Simulation summary

Fe5O7 (space group Cm, #8); HSE06 hybrid DFT; calculated electronic band gap 0.79 eV
Tl2NbBr4F2 (space group I4/mmm); r2SCAN+rVV10; effective mass of holes in the a–b plane 2.3 m_e; hole effective mass along the c axis 1.5 m_e